First-principles data

Calculations on a Zn atom (bonded to 4 O; 3.28 Å from the defect) at an O vacancy holding two H (charge +2; as one H on metal and a hydroxyl; the missing O was bonded to 2 In and 1 Zn; nearest metals In at 2.1 Å, Zn at 2.1 Å, In at 2.2 Å, Ga at 2.9 Å and Zn at 3.4 Å) in amorphous InGaZnO4 (cooled at 3 K/ps) with DFT-r2SCAN (remark: such values missed their lab check; a learned potential made the glass; the sign means little, as η is near 1) yield a ⁶⁷Zn quadrupole coupling constant (C_Q) of -20.8 MHz and an electric-field-gradient (EFG) asymmetry η of 0.99.